PET-MAD-S 1.6 (machine-learned potential) gives BaAg₂Br₈ (I422, No. 97) (-1% axial strain in the [110] direction) (remark: doubtful: it relaxed to a cell whose proportions differ from the given one's by over 8%) a ΔE vs. the undeformed cell of 0.222 meV atom⁻¹ and a uniaxial normal stress (compression negative) of -0.210 GPa.